r2SCAN+rVV10 predicts that YSiTe₃ (R-3) (element: Te) has an energy of a vacancy of Te in a face of 2.53 eV. r2SCAN+rVV10 gives AlGeTe (P3m1) an energy of a vacancy of Te in a face of 1.90 eV.